DFT results

| Crystal | Method | ΔH of reaction at 298 K [kJ/mol] |
|---|---|---|
| gas-phase proton-transfer reaction Al(CH3)2Cl + N2H4 → Al(NH2NH)(CH3)2 + HCl | PW6B95-D3(BJ)//ωB97X-D3(BJ) | 72.0 |